Simulation summary

[DFT (PBEsol)] Fe3Pt6ScZr2 in C2/m: ΔE_mix vs. P4/mmm ScFePt2 and P4/mmm ZrFePt2 = -6.517 meV per atom, isotropic Poisson ratio (VRH) = 0.282, longitudinal sound velocity v_l (polycrystalline) = 4.984 km s⁻¹, transverse acoustic velocity v_T in polycrystalline form = 2.745 km s⁻¹, Debye temperature from elastic wave velocities = 369.1 K